Simulation summary

CpH adsorbed on Al/Ni-terminated NiAl(110) by r2SCAN+rVV10//rev-vdW-DF2 (remark: the same calculation in rev-vdW-DF2 missed its lab check on binding energies) → harmonic free energy of adsorption at 10 Pa (200 °C) 0.41 eV, harmonic free energy of adsorption at 10 Pa (300 °C) 0.68 eV, harmonic free energy of adsorption at 10 Pa (400 °C) 0.95 eV
Mo(PF3)6 adsorbed on Si-terminated hexagonal MoSi2(10-11) by optB88-vdW//rev-vdW-DF2 (remark: the same calculation in rev-vdW-DF2 missed its lab check on binding energies) → harmonic free energy of adsorption at 10 Pa (200 °C) 0.74 eV, harmonic free energy of adsorption at 10 Pa (300 °C) 1.03 eV, harmonic free energy of adsorption at 10 Pa (400 °C) 1.32 eV
CH$_{3}$I/NbSi$_{2}$(10$\bar{1}$2) (Si-terminated) by r2SCAN+rVV10//rev-vdW-DF2 (remark: the same calculation in rev-vdW-DF2 missed its lab check on binding energies) → harmonic free energy of adsorption at 10 Pa (200 °C) 0.40 eV, harmonic free energy of adsorption at 10 Pa (300 °C) 0.62 eV, harmonic free energy of adsorption at 10 Pa (400 °C) 0.84 eV
PF3 adsorbed on Si-terminated Mo3Si(110) by RPBE//rev-vdW-DF2 (remark: the same calculation in rev-vdW-DF2 missed its lab check on binding energies) → harmonic free energy of adsorption at 10 Pa (200 °C) 0.41 eV, harmonic free energy of adsorption at 10 Pa (300 °C) 0.66 eV, harmonic free energy of adsorption at 10 Pa (400 °C) 0.90 eV